First-principles data

DFT-HSE06 gives Pd5Au2Zn2 [C2/m] (remark: doubtful: it includes the strain energy of another functional's geometry) an E_f of -0.40 eV atom⁻¹.

optB86b-vdW gives β-Sr2SiO4 (remark: doubtful: it includes the strain energy of another functional's geometry) an E_f of -3.26 eV atom⁻¹. In experiments on it, the formation enthalpy is -2329 kJ/mol (monoclinic).

DFT-PBEsol predicts that RhZrMg2 [I4/mmm, no. 139] has an E_f of -0.34 eV atom⁻¹.

WC gives CaMgB8 [Pmn21] (remark: doubtful: it includes the strain energy of another functional's geometry) an E_f of -0.23 eV atom⁻¹.

DFT-HSE06 predicts that CsK3Mg2Pb2 [Pm] has an E_f of -0.16 eV atom⁻¹.

DFT-PBEsol gives PtCo3 [I4/mmm, no. 139] an E_f of -0.04 eV atom⁻¹.

PET-OMat-S (machine-learned potential) predicts that PtCo2Ir [R-3m, no. 166] has an E_f of 0.00 eV atom⁻¹.

DFT-PBEsol gives Au3Nb2 [I4/mmm, no. 139] an E_f of -0.17 eV atom⁻¹.

DFT-r2SCAN gives CuNpCsS3 [Cmcm, no. 63] (remark: doubtful: it includes the strain energy of another functional's geometry) an E_f of -1.57 eV atom⁻¹.

PET-MAD-S 1.6 (machine-learned potential) predicts that AgCa2N [Cmcm, no. 63] has an E_f of -0.71 eV atom⁻¹.

SG4 predicts that Cd6S5Se [C222, no. 21] has an E_f of -0.55 eV atom⁻¹.

rev-vdW-DF2 predicts that Al3Rh [P63/mmc, no. 194] (remark: doubtful: it includes the strain energy of another functional's geometry) has an E_f of -0.62 eV atom⁻¹.

DFT-HSE06 gives Pb3Sn2Se4Te [R3m] an E_f of -0.48 eV atom⁻¹.

DFT-r2SCAN predicts that Hf3Ba3As2P4 [P-1, no. 2] has an E_f of -1.31 eV atom⁻¹.

DFT (LDA) predicts that AuSc3O6 [P-1, no. 2] (remark: doubtful: it includes the strain energy of another functional's geometry) has an E_f of -3.07 eV atom⁻¹.

PET-OMat-S (machine-learned potential) gives Ga5Mg6N [R-3c, no. 167] an E_f of -0.21 eV atom⁻¹.